Computed values

Formula  Space group  Theory  Average κL at 300 K [W/(m K)]  in-plane (⊥ c) lattice thermal conductivity at 300 K [W/(m K)]  Lattice contribution to the c-axis thermal conductivity at 300 K [W/(m K)]  Average κL at 300 K (isotopically pure) [W/(m K)]
Ba2AgO2Br  R-3m  PET-OMAD-S (machine-learned potential)  2.830  2.983  2.523  2.844